Fe6 Ni1 Pt1 (P4/mmm), 1/1 SL | GGA-PBEsol | enthalpy of formation: 0.01 eV atom⁻¹
perovskite BaSnO3 | GGA-PBEsol | enthalpy of formation: -2.30 eV atom⁻¹
Se4 Sn1 V1 (P-3m1) | RPBE (remark: doubtful: it includes the strain energy of another functional's geometry) | enthalpy of formation: -0.32 eV atom⁻¹
Al1 Co1 Cu1 (P3m1) | SevenNet-0 (machine-learned potential) | enthalpy of formation: -0.08 eV atom⁻¹
Ba6 Bi2 N1 P1 (P-6m2), 2/2 SL | PBE+D4 | enthalpy of formation: -0.85 eV atom⁻¹
Br1 Cl1 N2 Th2 (P21/m), 2/2 SL | r²SCAN+SOC | enthalpy of formation: -2.36 eV atom⁻¹
Al1 In1 N2 (P3m1) | PW91 | enthalpy of formation: -0.73 eV atom⁻¹
Ga1 In3 S2 Te2 (P3m1) | DFT-LDA (remark: doubtful: it includes the strain energy of another functional's geometry) | enthalpy of formation: -0.44 eV atom⁻¹
cubic CsPbBr3 | MS2 (remark: doubtful: it includes the strain energy of another functional's geometry) | enthalpy of formation: -1.41 eV atom⁻¹
As1 Ba1 Br1 (Cc) | WC (remark: doubtful: it includes the strain energy of another functional's geometry) | enthalpy of formation: -1.19 eV atom⁻¹
Hf1 K1 La1 O6 Sn1 (P4/mmm), 2/2 SL | MACE-MPA-0+D3(BJ) (machine-learned potential) | enthalpy of formation: -2.96 eV atom⁻¹
La1 O6 Sc2 Y1 (P-6m2), 2/2 SL | PW91 (remark: doubtful: it includes the strain energy of another functional's geometry) | enthalpy of formation: -3.63 eV atom⁻¹